Calculated properties

| Crystal | Symmetry | Functional | Absorption of a small sphere in water (400 to 700 nm) [μm²/μm³] | Absorption of a small sphere in water (700 to 1350 nm) [μm²/μm³] |
|---|---|---|---|---|
| Y2ScIn2 | P4/mbm | r²SCAN | 26 | 6.1 |
| Ti8In2C3N3 | P-3m1 | r²SCAN | 16 | 4.6 |
| orthorhombic CaMg4Zn | Pmma, orthorhombic | r²SCAN | 12 | 2.8 |
| hexagonal Ca3In | P63/mmc, hexagonal | r²SCAN | 34 | 4.2 |
| orthorhombic La2RhZn5 | Cmcm, orthorhombic | r²SCAN | 18 | 3.9 |
| tetragonal ordered LaPd2Sb0.5As1.5 | P-4m2, tetragonal | r²SCAN | 18 | 8.5 |
| tetragonal CaAgZnGe2 | I-4m2, tetragonal | r²SCAN | 11 | 9.0 |
| tetragonal ZrCu2Ga2 | I4/mmm, tetragonal | r²SCAN | 18 | 7.5 |
| orthorhombic Mg3In3Sn2 | Pmmm, orthorhombic | r²SCAN | 6.3 | 1.9 |
| cubic ScAgZnGa | F-43m, cubic | r²SCAN | 17 | 5.5 |
| monoclinic Sr2AgAu6Al | C2/m, monoclinic | r²SCAN | 28 | 5.5 |
| tetragonal YRhGa5 | P4/mmm, tetragonal | r²SCAN | 13 | 5.2 |
| triclinic Ca2In5Sn5 | P-1, triclinic | r²SCAN | 10 | 2.6 |
| tetragonal Ta5GaGe2 | I4/mcm, tetragonal | r²SCAN | 13 | 4.9 |
| monoclinic Sc4Ni2Sn5 | P2/m, monoclinic | r²SCAN | 14 | 4.2 |
| rhombohedral AlP3 | R-3m, rhombohedral | r²SCAN | 5.5 | 0.44 |
| hexagonal Zr3NiRhPtAl3 | P-6, hexagonal | r²SCAN | 13 | 3.9 |
| Nb3Co4Ga2 | P-3m1 | r²SCAN | 7.4 | 3.1 |
| orthorhombic Ag5Se2S | Imm2, orthorhombic | r²SCAN | 11 | 14 |
| CaLa2In | P4/mmm | r²SCAN | 24 | 5.0 |
| Pt3Cu4Au | I4/mmm | r²SCAN | 18 | 4.3 |
| orthorhombic TaFeNiIr | Pmmm, orthorhombic | r²SCAN | 7.4 | 3.0 |
| NbPd4Au3 | I4/mmm | r²SCAN | 11 | 2.6 |
| BaNiPdSn2 | I-4m2 | r²SCAN | 24 | 10 |
| tetragonal Cu4Zn5 | I4/mmm, tetragonal | r²SCAN | 17 | 1.8 |
| hexagonal Mg4RhPtIn2 | P-6m2, hexagonal | r²SCAN | 23 | 7.2 |
| tetragonal Pd2AgZn5 | I4/mmm, tetragonal | r²SCAN | 30 | 1.7 |
| LaSnS3 | Pnma | r²SCAN | 8.4 | 4.8 |
| tetragonal Ba2CuAu4Ga3 | P-4m2, tetragonal | r²SCAN | 24 | 5.2 |
| Ca2ZnGa | P4/mmm | r²SCAN | 28 | 5.6 |
| orthorhombic Zr3IrS | Cmcm, orthorhombic | r²SCAN | 17 | 4.3 |
| orthorhombic Y3Pt2Si2 | Cmcm, orthorhombic | r²SCAN | 19 | 5.8 |